{"formula": "bixbyite In2O3", "sg": "Ia-3", "case": "Cu on In's site, charge -1, spin 1/2, on the In site with 6 O at a mean 2.19 Å, about C2 symmetry, nucleus: Cu with 4 O at 1.99 to 2.17 Å, part of the defect and with the most spin", "xc": "HSE", "remark": "transition-metal guests' couplings missed their lab check; much of the isotropic part may be the PAW potential's error; the orbital term is left out, and may be large", "principal ⁶³Cu hyperfine value (smallest in size) [MHz]": -13.0, "principal ⁶³Cu hyperfine value (middle in size) [MHz]": -16.6, "principal ⁶³Cu hyperfine value (largest in size) [MHz]": -891, "core-polarization part of the isotropic ⁶³Cu hyperfine coupling [MHz]": -240}
{"formula": "monoclinic HfO2", "sg": "P21/c", "case": "Cu-on-Hf substitution, charge -2, spin 1/2, about C1 symmetry, nucleus: Cu with 4 O at 1.91 to 2.11 Å, part of the defect and with the most spin", "xc": "HSE", "remark": "transition-metal guests' couplings missed their lab check; much of the isotropic part may be the PAW potential's error; the orbital term is left out, and may be large", "principal ⁶³Cu hyperfine value (smallest in size) [MHz]": 5.15, "principal ⁶³Cu hyperfine value (middle in size) [MHz]": -50.3, "principal ⁶³Cu hyperfine value (largest in size) [MHz]": -889, "core-polarization part of the isotropic ⁶³Cu hyperfine coupling [MHz]": -233}
{"formula": "anatase TiO2", "sg": "I41/amd", "case": "Cu-on-Ti substitution, charge -1, spin 1, about D2d symmetry, nucleus: Cu with 6 O at 1.96 to 1.99 Å, part of the defect and with the most spin", "xc": "HSE", "remark": "transition-metal guests' couplings missed their lab check; much of the isotropic part may be the PAW potential's error; the orbital term is left out, and may be large", "principal ⁶³Cu hyperfine value (smallest in size) [MHz]": -262, "principal ⁶³Cu hyperfine value (middle in size) [MHz]": -262, "principal ⁶³Cu hyperfine value (largest in size) [MHz]": -289, "core-polarization part of the isotropic ⁶³Cu hyperfine coupling [MHz]": -169}
{"formula": "α-quartz SiO2", "sg": "P3221", "case": "Cu on Si's site, charge 0, spin 3/2, about C2 symmetry, nucleus: Cu with 4 O at 1.78 to 1.79 Å, part of the defect and with the most spin", "xc": "HSE", "remark": "transition-metal guests' couplings missed their lab check; much of the isotropic part may be the PAW potential's error; the orbital term is left out, and may be large", "principal ⁶³Cu hyperfine value (smallest in size) [MHz]": -277, "principal ⁶³Cu hyperfine value (middle in size) [MHz]": -290, "principal ⁶³Cu hyperfine value (largest in size) [MHz]": -298, "core-polarization part of the isotropic ⁶³Cu hyperfine coupling [MHz]": -110}